We ran SevenNet-l3i5+D3(BJ) (machine-learned potential) on the Cs₂SnI₆ double perovskite (111) surface (d_slab = 20.9 Å) and found that its surface energy is 0.11 J/m².
We ran GGA-PBE on the trigonal ordered CdS₀.₅Se₀.₅ (112̄0) surface (No. 156) (d_slab = 8.6 Å) and found that its average nearest-neighbor distance is 2.548 Å, its distance between the top and bottom atomic planes of the slab is 7.045 Å and its minimum interatomic distance is 2.483 Å.
When a Sb atom occupying a Sn lattice site in rhombohedral CdSnP₂ (No. 160) (1-in-7 replacement) is calculated with DFT-LDA, the mean density of states in a window of roughly ±0.4 eV centred on EF is 0.213 states/eV per atom.
When the (100) surface of CaMg (Cmmm) (7.8 Å film) is calculated with GGA-PBE, the surface energy is 0.61 J/m².
When rhombohedral In₂AlGaO₆ (No. 146) is calculated with PBEsol+D3(BJ), the electron effective mass m* is 0.23 m0.
We ran GGA-PBE on the orthorhombic ordered Mg₀.₆Zn₀.₄O (001) surface (No. 71) (d_slab = 22.7 Å) and found that its electron affinity χ is 4.43 eV.
When the (11-20) surface of ScAlN2 (R3m) (9.7 Å film) is calculated with vdW-DF-cx (remark: doubtful: it includes the strain energy of another functional's geometry), the surface energy is 1.78 J/m².
We ran PW91 on rhombohedral ordered Sn₀.₂Si₀.₈C (No. 160) (remark: doubtful: it includes the strain energy of another functional's geometry) and found that its ΔEf is 0.04 eV per atom.
We ran GGA-PBE on orthorhombic TaNb₂Co₈Ni (No. 25) and found that its lattice parameter along the a axis is 3.628 Å, its lattice constant b is 3.655 Å and its length of lattice vector c is 10.96 Å.
When the rhombohedral In₂GaAl₂As₅ (112̄0) surface (No. 160) (d_slab = 4.1 Å) is calculated with AM05 (remark: doubtful: it includes the strain energy of another functional's geometry), the surface energy is 0.49 J/m².
We ran GGA-PBEsol on trigonal CdPbSeTe (No. 156) and found that its cell volume per atom is 36.4 Å3/atom.
When orthorhombic Ba₂BiSbO₄Cl₂ (No. 38) is calculated with GGA-PBEsol, the hole effective mass mh* harmonically averaged over directions is 3.088 m0, the Hill-averaged shear modulus GH is 22.41 GPa, the isotropic Young's modulus in the Voigt–Reuss–Hill (VRH) scheme is 57.72 GPa, the Γ-point frequency of the computational cell's topmost phonon branch is 568.7 cm-1, the excess enthalpy over a mechanical mixture of Cmcm BaSbO₂Cl and Cmcm BaBiO₂Cl is -0.740 meV atom⁻¹ and the polycrystalline Poisson's ratio ν (Hill average) is 0.288.
We ran PBE+D3(BJ) on monoclinic Ta₂MoReS₄Te₄ (No. 6) and found that its cell volume per atom is 21.1 Å3/atom.
We ran DFT-LDA on the trigonal Ti₃CN₂ (101̄0) surface (No. 164) (d_slab = 5.2 Å) and found that its mean density of states in a window of roughly ±0.2 eV centred on EF is 0.505 states/eV per atom.
When trigonal MgCdZn₂S₄ (No. 156) is calculated with PBE0@PBE, the calculated widest gap in the density of states around EF is 3.440 eV and the calculated energy separation between the highest filled and lowest empty states is 3.440 eV.
We ran GGA-PBE on TiGeSi (F222) and found that its cell volume per atom is 15.2 Å3/atom.